First-principles data

hexagonal ordered In0.5Ga0.5Te0.5Se0.5 (P-6m2, no. 187) by the study of doping limits (r2SCAN+rVV10, against HSE06's band edges) => p-type doping limit above the VBM -0.70 eV
TiGe2Si9N16 (Pm) by the study of doping limits (r2SCAN, against HSE06's band edges) => p-type doping limit above the VBM 0.02 eV, n-type doping limit below the conduction band minimum -0.40 eV
cubic La3Cu3Sb4 (I-43d, no. 220) by the study of doping limits (r2SCAN, against HSE06's band edges) => p-type doping limit above the VBM -0.55 eV, n-type doping limit below the conduction band minimum 0.06 eV
trigonal TlInTeO6 (P321, no. 150) by the study of doping limits (r2SCAN, against HSE06's band edges) => p-type doping limit above the VBM 1.57 eV, n-type doping limit below the conduction band minimum -1.54 eV
YCuP2S6 (P21) by the study of doping limits (r2SCAN, against HSE06's band edges) => p-type doping limit above the VBM 0.93 eV, n-type doping limit below the conduction band minimum 1.84 eV
WMoS4 (P-6m2) by the study of doping limits (r2SCAN+rVV10, against HSE06's band edges) => p-type doping limit above the VBM -1.69 eV, n-type doping limit below the conduction band minimum -1.16 eV
2H-aluminum phosphide by the study of doping limits (r2SCAN+rVV10, against HSE06's band edges) => p-type doping limit above the VBM -0.32 eV, n-type doping limit below the conduction band minimum -0.52 eV
monoclinic Lu2I2Cl (C2/m, no. 12) by the study of doping limits (r2SCAN+rVV10, against HSE06's band edges) => p-type doping limit above the VBM 0.03 eV, n-type doping limit below the conduction band minimum -0.79 eV
rhombohedral germanium monosulfide (R-3m, no. 166) by the study of doping limits (r2SCAN+rVV10, against HSE06's band edges) => p-type doping limit above the VBM -1.44 eV, n-type doping limit below the conduction band minimum 0.58 eV
triclinic HgAl2TeSe3 (P1, no. 1) by the study of doping limits (r2SCAN+rVV10, against HSE06's band edges) => p-type doping limit above the VBM 0.75 eV, n-type doping limit below the conduction band minimum 0.24 eV, lesser of the p-type doping limit above EV and the n-type doping limit below EC 0.24 eV
tetragonal CsAcTa2O7 (P4/mmm, no. 123) by the study of doping limits (r2SCAN, against HSE06's band edges) => p-type doping limit above the VBM 1.44 eV
trigonal silicon diselenide (P-3m1, no. 164) by the study of doping limits (r2SCAN+rVV10, against HSE06's band edges) => p-type doping limit above the VBM -0.17 eV, n-type doping limit below the conduction band minimum -1.22 eV
Nb2O5 (I-4) by the study of doping limits (r2SCAN, against HSE06's band edges) => p-type doping limit above the VBM 2.10 eV, n-type doping limit below the conduction band minimum -0.34 eV
orthorhombic ZnSnGeO5 (Pnnm, no. 58) by the study of doping limits (r2SCAN, against HSE06's band edges) => p-type doping limit above the VBM 1.29 eV, n-type doping limit below the conduction band minimum -0.69 eV
trigonal Sb3SeBr7 (P3m1, no. 156) by the study of doping limits (r2SCAN+rVV10, against HSE06's band edges) => p-type doping limit above the VBM 0.78 eV
tetragonal MgAl2SiP4 (I-42m, no. 121) by the study of doping limits (r2SCAN, against HSE06's band edges) => p-type doping limit above the VBM 1.06 eV, n-type doping limit below the conduction band minimum 0.11 eV, lesser of the p-type doping limit above EV and the n-type doping limit below EC 0.11 eV